With r²SCAN, we obtain for a neutral Mg vacancy (site 1 of 2) in Mg2Cd2Zn3O7 in R3m (42-atom cell) an average outward breathing displacement of the defect's nearest neighbours of 0.378 angstrom and a max. displacement of host atoms of 0.401 angstrom.
Calculations on the neutral S self-interstitial (Sᵢ) in Zr₃S in P1, No. 1 (simulation box of 32 atoms) with r²SCAN yield a mean density of states in a window of roughly ±0.4 eV centred on E_F of 0.713 states/eV per atom.